DFT results

When K2Se3 (Cmc21) is calculated with r2SCAN, the heat of formation is -0.95 eV/atom.
We ran r2SCAN on Ca2BiH2 (No. 139) and found that its total magnetic moment per atom is 0.00 μB per atom.
We ran r2SCAN on PbLaO2Cl (No. 123) and found that its total magnetic moment per atom is 0.00 μB per atom.
We ran r2SCAN+rVV10 on NaAsH2 (No. 5) and found that its mean atomic volume is 15.9 Å³/atom.
We ran r2SCAN+rVV10 on La4NTe4 (No. 215) and found that its volumetric mass density is 6.43 g/cm³, its decomposition energy ΔEd (compound minus competing phases) is 44 meV/atom, its cohesive energy per atom is 5.38 eV/atom and its N(EF) is 0.24 per eV per atom.
We ran PBEsol on ZrCrB4 (No. 65) and found that its site magnetic moment (max.) is 0.61 μ_B, its saturation magnetic polarisation Js is 0.00 T, its absolute DOS spin polarization at EF is 0.0 % and its ferromagnetic stabilization energy relative to the lowest competing magnetic order is -20 meV per magnetic atom.
We ran an optimally tuned hybrid (PBE-based) on Ba4SnS4F4 (No. 121) and found that its tuned percentage of short-range HF exchange is 30.6 % and its position variance ⟨r²⟩ − ⟨r⟩² of the tuning Wannier function is 3.60 Å².
We ran r2SCAN on U2Zr3Sn4 (No. 193) and found that its mean atomic volume is 23.6 Å³/atom.
When Ba2GaTaO6 (No. 225) is calculated with r2SCAN, the CBM effective mass is 1.59 m_e.
When Li4MnZr2Br12 (P-31m) is calculated with a learned potential, quasi-harmonic to first order, on a structure that the potential relaxed and DFT didn't, the average linear thermal expansion coefficient at 300 K (machine-learning potential) is 37.6 ppm/K, the Grüneisen γ (300 K, ML potential) is 1.89, the thermal pressure coefficient αK_T at 300 K (MLIP) is 3.00 MPa/K, the αa(300 K) from a machine-learned interatomic potential is 29.7 ppm/K, the coefficient of thermal expansion in the b direction at 300 K calculated with a machine learning interatomic potential is 29.7 ppm/K and the MLIP-predicted c-axis CTE at 300 K is 53.2 ppm/K.
We ran r2SCAN+D4 on GaTeI (No. 58) and found that its CBM effective mass is 0.43 m_e.
When lithium thiogallate (No. 33) is calculated with r2SCAN's harmonic phonons, the band-gap ZPR (fixed lattice, r2SCAN phonons) is -212 meV and the fixed-cell band-gap renormalisation at 300 K using r2SCAN phonons is -394 meV.
We ran rev-vdW-DF2 on ZrIBr (No. 62) and found that its mean atomic volume is 28.7 Å³/atom.
We ran r2SCAN on Li2MnO2 (No. 164) and found that its total magnetic moment per atom is 0.00 μB per atom.
When BiBeO2F (No. 99) is calculated with r2SCAN, the mean atomic volume is 11.8 Å³/atom.
We ran phonons alone in r2SCAN, at 300 K on SrPt2Zn2 (No. 139) and found that its r2SCAN electron mean free path at 300 K is 13.9 nm.
When Ba2OBr2 (No. 72) is calculated with HSE06, the calculated smallest valence-to-conduction band separation at the same k-point is 4.68 eV.
When WC-type ruthenium monoboride is calculated with r2SCAN, the hyperbolic bandwidth is 0.27 eV, the CIELAB chroma is 4, the CIELAB L* is 73, the colour coordinate a* is 2, the colour coordinate b* is 4 and the lowest plasma energy Ep over electric-field directions is 3.77 eV.
We ran HSE06 on sodium tetrachloroiodate (No. 124) and found that its calculated band gap is 2.63 eV.
We ran r2SCAN on CoMoN2 (No. 194) (spin polarisation off) and found that its volumetric mass density is 8.47 g/cm³, its cohesive energy per atom is 5.23 eV/atom and its N(EF) is 0.483 per eV per atom.
When KCuH2 (No. 166) is calculated with HSE06, the calculated band gap is 3.27 eV.
We ran optB86b-vdW on PbBi2Po2Te2 (No. 166) and found that its total magnetic moment per atom is 0.00 μB per atom.
When BaPb2S3 (P-3m1) is calculated with r2SCAN+rVV10, the calculated band gap is 1.49 eV.
When NaNbSi2O7·3H2O (No. 1) is calculated with at 0 K, r2SCAN, the maximum clamped Pockels coefficient r^S is 12.59 pm/V, the maximum clamped electro-optic figure of merit n³r is 65.8 pm/V and the clamped (n³r/ε)_max with ε along the field is 7.33 pm/V.
We ran PBEsol, from the optical spectrum on Rb3Au7 (No. 65) (wavelength: 633, thickness: 10) and found that its conduction-electron plasma energy is 3.54 eV.
When SrZn4O5 (No. 38) is calculated with DD-RSH-CAM with spin-orbit coupling, the calculated band gap is 4.46 eV.
We ran HSE06 on Li3MgZrN3 (No. 160) and found that its calculated smallest valence-to-conduction band separation at the same k-point is 3.13 eV.
We ran r2SCAN on ScCuSi (No. 194) and found that its heat of formation is -0.66 eV/atom.
We ran r2SCAN on Ba8CaTe3O18 (No. 14) (remark: without LO-TO splitting) and found that its highest optical phonon frequency at Γ is 722 cm-1.
We ran HSE06 on LiTaNF3 (No. 1) and found that its calculated smallest valence-to-conduction band separation at the same k-point is 4.61 eV.
When CaAl2C2 (No. 164) is calculated with r2SCAN, the decomposition energy ΔEd (compound minus competing phases) is -87 meV/atom.
We ran r2SCAN on Sc2TlC (No. 194) and found that its decomposition energy ΔEd (compound minus competing phases) is -3 meV/atom and its N(EF) is 0.24 per eV per atom.